Computed values

Mn1 Mo1 Ti1 V1 (F-43m, no. 216) was studied in r²SCAN, where its first-neighbor distance r(Ti–Mn) equals 2.66 Å, its first-neighbor distance r(Ti–Mo) equals 2.66 Å and its first-neighbor distance r(V–Mo) equals 2.66 Å. Within r²SCAN, Ti4NiRh (P4/mmm) is found to have a first-neighbor distance r(Ti–Ni) of 2.61 Å and a first-neighbor distance r(Ti–Rh) of 2.67 Å. Within r²SCAN, Y4NiPd (C2/c) is found to have a first-neighbor distance r(Y–Ni) of 2.72 Å and a first-neighbor distance r(Y–Pd) of 2.91 Å. Within r²SCAN, Nd3 Zn11 (Immm, no. 71) is found to have a smallest zinc–zinc separation d_min of 2.49 Å and a first-neighbor distance r(Nd–Zn) of 3.06 Å. Within r²SCAN, LaIrSn5 (P4/mmm) is found to have a first-neighbor distance r(Ir–Sn) of 2.80 Å and a first-neighbor distance r(La–Sn) of 3.33 Å. Within r²SCAN, Mg8 Ni1 Sn2 (Immm, no. 71) is found to have a first-neighbor distance r(Mg–Ni) of 2.50 Å, a smallest magnesium–magnesium separation d_min of 2.97 Å and a first-neighbor distance r(Mg–Sn) of 3.02 Å. Cr1 Mo1 P1 (Pnma, no. 62) was studied in r²SCAN, where its first-neighbor distance r(Cr–P) equals 2.31 Å and its first-neighbor distance r(Mo–P) equals 2.51 Å. Within r2SCAN+rVV10, As2 La1 Sb1 (Cm, no. 8) is found to have a first-neighbor distance r(Sb–As) of 2.57 Å and a first-neighbor distance r(La–As) of 3.07 Å. Ag1 Au3 Bi4 Sr2 (P-4m2, no. 115) was studied in r2SCAN+rVV10, where its first-neighbor distance r(Au–Bi) equals 2.72 Å, its first-neighbor distance r(Ag–Bi) equals 2.88 Å and its first-neighbor distance r(Sr–Bi) equals 3.60 Å. Fe2 La2 O3 S2 (I4/mmm, no. 139) was studied in r²SCAN, where its first-neighbor distance r(Fe–O) equals 2.01 Å, its first-neighbor distance r(La–O) equals 2.37 Å and its first-neighbor distance r(Fe–S) equals 2.61 Å. Co3 Ir4 Rh2 (C2/m, no. 12) was studied in r²SCAN, where its smallest cobalt–cobalt separation d_min equals 2.51 Å, its first-neighbor distance r(Co–Ir) equals 2.55 Å, its smallest iridium–iridium separation d_min equals 2.63 Å and its first-neighbor distance r(Co–Rh) equals 2.64 Å. Within r²SCAN, B6 Rh1 Sc2 (Pbam, no. 55) is found to have a smallest boron–boron separation d_min of 1.72 Å, a first-neighbor distance r(Rh–B) of 2.27 Å and a first-neighbor distance r(Sc–B) of 2.48 Å.